| crystal | symmetry | system | method | remark | result |
|---|---|---|---|---|---|
| Bi2Se3O10 | C2/c | - | HSE06 | - | formation energy -0.91 eV/atom |
| Au3Ga2Al | - | (001)-oriented film, ~10 Å thick ({001} of the parent tetragonal lattice) | HSE06 | - | work function 4.02 eV |
| Pd14CuBi | Amm2, no. 38 | neutral vacancy on the palladium sublattice (V(Pd)) (site 5 of 7), vs. pure elements, 32 atoms/cell | HSE06 | doubtful: it includes the strain energy of another functional's geometry | formation energy 1.32 eV |
| (110) Mg2YAg surface | F-43m, no. 216 | 7.4 Å thin film | HSE06 | - | density of states within about 0.2 eV of the Fermi level 0.640 states/eV per atom |
| TaRuCo2 | I4/mmm, no. 139 | - | r2SCAN | - | bulk modulus 276 GPa |
| VCuAl | I4mm | neutral H interstitial, 27-atom cell, from the pure elements | OFR2 | doubtful: it includes the strain energy of another functional's geometry | formation energy -0.04 eV |
| SbSI | C2/m, no. 12 | tellurium incorporated on the iodine sublattice (Te(I)), 1 out of 12 | PBEsol | doubtful: the moment doesn't fit the electron count, so bands are partly filled on this k-mesh | net spin moment of the cell 0.548 μB; largest spin moment on one atom 0.188 μB |
| (110) ordered Mg0.5Zn0.5Sc surface | Fm-3m, no. 225 | 9.7 Å thin film | BEEF-vdW | - | density of states within about 0.2 eV of the Fermi level 1.160 states/eV per atom |
| (010) TiTaMo3 surface | Fmm2, no. 42 | 9.1 Å thin film | N12 | - | density of states within about 0.2 eV of the Fermi level 1.064 states/eV per atom |
| Sc4AsTe4 | C2/m, no. 12 | neutral vacancy on the tellurium sublattice (V(Te)) (5-fold site), vs. pure elements, 27 atoms/cell | HSE06 | doubtful: it includes the strain energy of another functional's geometry | formation energy 3.84 eV |
| (11-20) ordered Zr0.75Ti0.25As surface | P3m1, no. 156 | 9.3 Å thin film | r2SCAN | - | surface energy 1.51 J/m2 |
| TiNb2Ru3 | P4/mmm, no. 123 | - | PET-MAD-S 1.6 (machine-learned potential) | - | volume 15.5 Å³/atom |